| crystal | case | functional | remark | ⟨d⟩ of the stretching bonds [Å] | Cartesian interatomic force constant along the bond [eV/Å²] | contribution of the assigned motion to the band [%] |
|---|---|---|---|---|---|---|
| amorphous SiO2 with 4.1 OH per nm² | band of the Hf-O stretch of O bonded to C and Hf (mixed with the O-C stretch of CH3 bonded to O; one mode per cell) at the reacting site after the step O-H* + O-Hf(OMe)3* → (O)2Hf(OMe)2* + MeOH (earlier: Hf(OMe)4 monomer binds at O-H and loses OMe as MeOH), 1.5 nm² cell | r²SCAN+rVV10 | one small patch, and a learned potential made the glass; the product may have lower forms | 1.898 | 26.9 | 79 |